* NaCaSb in F4̄3m: HSE06 calculated band gap 2.20 eV
* In₅BiSe in P321: r2SCAN+rVV10 volume 29.2 Å³/atom
* CuMgNi₂O₄ in C2/m: r2SCAN+U volume 9.4 Å³/atom
* ReCoCu₂AuGe in C2/m: r2SCAN largest atomic moment 1.04 μB, magnetisation 0.00 T, size of the spin polarisation at Fermi level 0.00 %, lead of parallel spins over the best other order -5 meV per magnetic atom
* Gd₃Sc₅O₁₂ in Ia3̄d: r2SCAN gain of a spin spiral over the lowest collinear order 0.0 meV per magnetic atom, angle from collinear of the spiral's nearest spins that turn 0.00 °, twist of the spin spiral 0 ° per nm
* TiTaO₄ in I4₁md: LDA+U, by the generalised Bloch theorem gain of a spin spiral over the lowest collinear order, by the generalised Bloch theorem 0.2 meV per magnetic atom
* Zr₂Zn₂Sn in Pmmm: r2SCAN magnetic moment 0.00 μB/atom
* rock-salt MnO in Fm3̄m: r2SCAN magnetic moment 0.00 μB/atom
* NiPd₂O₅ in P1̄: r2SCAN+U formation energy -0.70 eV/atom
* SrNb2O5 in I4/mmm: r2SCAN density 5.83 g/cm³, energy above competing phases 41 meV/atom, cohesive energy 6.59 eV/atom, states at Fermi level 0.25 per eV per atom
* Ca₃LaCo₄N₄ in P4̄2m: r2SCAN shear modulus 52 GPa, Young's modulus 135 GPa
* NbMn4Al8 in I4/mmm, double counting: fixed, bands: pbesol, kelvin: 600: PBEsol+DMFT at 600 K with a fixed double counting, paramagnetic paramagnet's gap by DMFT 0.0 eV, mass enhancement by DMFT 2.82, electronic heat capacity coefficient γ by DMFT, per formula unit 77.7 mJ/(mol K²), paramagnet's largest lasting local moment along one axis by DMFT 1.53 μB, largest instantaneous local moment along one axis by DMFT 2.39 μB
* Mn₅Co₂Al in P4/nmm: r2SCAN volume 12.9 Å³/atom
* Sr₃BiO₅ in Cc: r2SCAN volume 17.4 Å³/atom
* Sr2CoN2 in I4/mmm: r2SCAN volume 18.6 Å³/atom
* Mn₆GeSi in P4/mmm: r2SCAN magnetic moment 0.28 μB/atom